| compound | space group | theory | result |
|---|---|---|---|
| TiNi₂Li₃O₆ | C2 | r2SCAN+U | maximum local moment m_max 1.67 Bohr magnetons; saturation magnetization 0.00 T; lowest energy among non-FM spin configurations, referenced to FM -1 meV per magnetic atom |
| La5Al3Ti3O18 | C2/m | HSE06 | calculated direct gap Eg^dir 4.28 eV; crystal density 5.96 g cm⁻³; formation energy with respect to competing phases 27 meV per atom |